We ran r2SCAN+rVV10 on 1T-HfSe2 monolayer, free-standing, with one top-side Se point vacancy and one Pb atom (adsorbed from above) and found that its Bader charge of Pb is 0.29 e, its shortest Pb-Se distance is 3.02 angstrom and its shortest Pb-Hf distance is 3.34 angstrom. We ran r2SCAN+rVV10 on Pb adatom on free-standing 1L 1H-MoSe2 with a V_Mo + 3V_Se defect complex of adjacent sites, cut from the upper face (adsorbed from above) and found that its Bader charge of Pb is 0.56 e, its Hirshfeld spin moment of Pb is 0.18 μ_B, its net spin moment is 2 μ_B and its shortest Pb-Mo distance is 2.99 angstrom.